Computed values

When the reactant complex of the gas-phase ligand exchange RhF6 + In(CH3)3 → Rh(CH3)F5 + In(CH3)2F (quartet) is calculated with ωB97X-D3(BJ), the Rh-F distance (bond that the reaction breaks) is 2.08 Å, the Rh-F Mayer bond order (bond that the reaction breaks) is 0.36, the In-C distance (bond that the reaction breaks) is 2.60 Å, the In-C Mayer bond order (bond that the reaction breaks) is 0.40, the Rh-C distance (bond that the reaction forms) is 4.38 Å and the Rh-C Mayer bond order (bond that the reaction forms) is 0.00.
We ran ωB97X-D3(BJ) on the protonolysis reaction RhF6(g) + CH3CH2OH(g) → Rh(CH3CH2O)F5(g) + HF(g) and found that its Rh-F distance (reacting bond in the first reactant) is 1.81 Å, its Rh-F Mayer bond order (reacting bond in the first reactant) is 0.90, its Hirshfeld charge on the Rh in the first reactant is 1.05 e, its H-O distance (reacting bond in the second reactant) is 0.96 Å and its H-O Mayer bond order (reacting bond in the second reactant) is 0.98.
We ran ωB97X-D3(BJ) on the TS for the homogeneous vapor-phase exchange of ligands that converts RhF6 and Zn(C2H5)2 into Rh(C2H5)F5 and Zn(C2H5)F (quartet path, step 2 of 2) and found that its Rh-F distance (bond that the reaction breaks) is 4.63 Å, its Rh-F Mayer bond order (bond that the reaction breaks) is 0.00, its Zn-C distance (bond that the reaction breaks) is 2.99 Å, its Zn-C Mayer bond order (bond that the reaction breaks) is 0.11, its Rh-C distance (bond that the reaction forms) is 2.95 Å and its Rh-C Mayer bond order (bond that the reaction forms) is 0.12.
We ran ωB97X-D3(BJ) on the protolytic ligand substitution of RhF6(g) with HN(CH3)2(g) that produces Rh(N(CH3)2)F5(g) and releases HF(g) and found that its Rh-F distance (reacting bond in the first reactant) is 1.81 Å, its Rh-F Mayer bond order (reacting bond in the first reactant) is 0.90, its Hirshfeld charge on the Rh in the first reactant is 1.05 e, its H-N distance (reacting bond in the second reactant) is 1.01 Å and its H-N Mayer bond order (reacting bond in the second reactant) is 0.98.